Calculated properties

rhombohedral As2Cu4K (R-3m), (0001) slab, sites: 1 by RPA, on RPBE's structures (remark: relaxed again to a volume 9% larger than its try's) → adsorption energy ΔE_ads of H at the random-phase approximation (RPA) level -0.08 eV
RhPt (R-3m), (01-12) surface, sites: 1 by RPA, on RPBE's structures → adsorption energy ΔE_ads of H at the random-phase approximation (RPA) level -0.45 eV, E_ads^RPA(CO) -1.49 eV, ΔE_H* − ΔE_CO* at the RPA level 1.04 eV
tetragonal HfMoN (P4/nmm), (001) slab, sites: 1 by RPA, on RPBE's structures → adsorption energy ΔE_ads of H at the random-phase approximation (RPA) level 0.48 eV
tetragonal LaNiO2 (P4/mmm), (001) slab, sites: 1 by RPA, on RPBE's structures → adsorption energy ΔE_ads of H at the random-phase approximation (RPA) level -0.16 eV
tetragonal NbRu2Zn (P4/mmm), (001) slab by RPA, on RPBE's structures → adsorption energy ΔE_ads of H at the random-phase approximation (RPA) level -0.50 eV
monoclinic C3Sc2Ta2 (C2/m), (31-1) slab, sites: 1 by RPA, on RPBE's structures → adsorption energy ΔE_ads of H at the random-phase approximation (RPA) level -0.89 eV, adsorption energy ΔE_ads of N at the random-phase approximation (RPA) level -2.92 eV, E_ads(H) − E_ads(N) (RPA) 2.03 eV
orthorhombic Cu3Ge, (001) slab, sites: 1 by RPA, on RPBE's structures → adsorption energy ΔE_ads of H at the random-phase approximation (RPA) level -0.29 eV, adsorption energy ΔE_ads of S at the random-phase approximation (RPA) level -1.14 eV, E_ads(H) − E_ads(S) (RPA) 0.85 eV
rhombohedral Mo3Te4 (R-3), (10-11) slab, sites: 1 by RPA, on RPBE's structures (remark: relaxed again to a volume 8% larger than its try's) → adsorption energy ΔE_ads of H at the random-phase approximation (RPA) level 0.12 eV
rhombohedral Pd3Se8 (R-3), (10-11) slab by RPA, on RPBE's structures → adsorption energy ΔE_ads of H at the random-phase approximation (RPA) level -0.11 eV
orthorhombic CuSiZr (Pnma), (001) slab, sites: 1 by RPA, on RPBE's structures → adsorption energy ΔE_ads of H at the random-phase approximation (RPA) level -0.97 eV
tetragonal HfIn (P4/mmm), (101) slab, sites: 1 by RPA, on RPBE's structures → adsorption energy ΔE_ads of H at the random-phase approximation (RPA) level -0.69 eV, E_ads^RPA(OH) -1.77 eV, ΔE_H* − ΔE_OH* at the RPA level 1.08 eV
L12-ordered CoPd3, (111) slab by RPA, on RPBE's structures → adsorption energy ΔE_ads of H at the random-phase approximation (RPA) level -0.29 eV
chalcopyrite MgSnAs2 (I-42d), (110) surface, sites: 1 by the study of adsorption in the RPA (on RPBE's orbitals and r2SCAN+rVV10's structures) → adsorption energy ΔE_ads of H at the random-phase approximation (RPA) level 0.04 eV
tetragonal SiW (P4/nmm), (110) slab, sites: 1 by RPA, on RPBE's structures → adsorption energy ΔE_ads of H at the random-phase approximation (RPA) level -0.36 eV, E_ads^RPA(OH) -0.84 eV, ΔE_H* − ΔE_OH* at the RPA level 0.48 eV
orthorhombic GeNZr3 (Cmcm), (110) slab, sites: 1 by RPA, on RPBE's structures → adsorption energy ΔE_ads of H at the random-phase approximation (RPA) level -1.39 eV
L12 Pt3Zr, (111) slab by RPA, on RPBE's structures → adsorption energy ΔE_ads of H at the random-phase approximation (RPA) level -0.62 eV, E_ads^RPA(CO) -1.17 eV, ΔE_H* − ΔE_CO* at the RPA level 0.55 eV
orthorhombic Ag2Cs2Te4Zr (C222), (010) slab, sites: 1 by the study of adsorption in the RPA (on RPBE's orbitals and r2SCAN+rVV10's structures) → adsorption energy ΔE_ads of H at the random-phase approximation (RPA) level 1.58 eV
Nb (Im-3m), (110) surface, sites: 1 by RPA, on RPBE's structures → adsorption energy ΔE_ads of H at the random-phase approximation (RPA) level -0.90 eV
LiPd6As (P4/mmm), (001) surface, sites: 2 by RPA, on RPBE's structures → adsorption energy ΔE_ads of H at the random-phase approximation (RPA) level -0.56 eV, E_ads^RPA(CO) -1.56 eV, ΔE_H* − ΔE_CO* at the RPA level 1.00 eV
rhombohedral AuCsZn2 (R3m), (0001) slab, sites: 1 by RPA, on RPBE's structures (remark: relaxed again to a c axis 6% longer than its try's) → adsorption energy ΔE_ads of H at the random-phase approximation (RPA) level -0.16 eV
tetragonal As2Pd7Zr (I4/mmm), (001) slab by RPA, on RPBE's structures → adsorption energy ΔE_ads of H at the random-phase approximation (RPA) level -0.14 eV, E_ads^RPA(CO) -0.77 eV, ΔE_H* − ΔE_CO* at the RPA level 0.64 eV
orthorhombic CaPdZn (Pnma), (010) slab by RPA, on RPBE's structures → adsorption energy ΔE_ads of H at the random-phase approximation (RPA) level -0.35 eV
tetragonal Pd5SiTi (P4/mmm), (001) slab, sites: 1 by RPA, on RPBE's structures → adsorption energy ΔE_ads of H at the random-phase approximation (RPA) level -0.35 eV, E_ads^RPA(OH) -1.15 eV, ΔE_H* − ΔE_OH* at the RPA level 0.80 eV
hexagonal DyNiZn (P-62m), (10-10) slab by RPA, on RPBE's structures → adsorption energy ΔE_ads of H at the random-phase approximation (RPA) level -0.72 eV, E_ads^RPA(CO) -2.05 eV, ΔE_H* − ΔE_CO* at the RPA level 1.33 eV
MnPd3Cu4 (Immm), (001) surface by RPA, on RPBE's structures → adsorption energy ΔE_ads of H at the random-phase approximation (RPA) level -0.47 eV
ScZr3C3O (Amm2), (102) surface, sites: 1 by RPA, on RPBE's structures → adsorption energy ΔE_ads of H at the random-phase approximation (RPA) level -0.22 eV
Heusler AlNbRu2, (110) slab by RPA, on RPBE's structures → adsorption energy ΔE_ads of H at the random-phase approximation (RPA) level -0.69 eV
Li2Ag2Ge (R-3m), (01-12) surface, sites: 1 by RPA, on RPBE's structures → adsorption energy ΔE_ads of H at the random-phase approximation (RPA) level -0.04 eV, E_ads^RPA(CH3) 0.76 eV, ΔE_H* − ΔE_CH3* at the RPA level -0.79 eV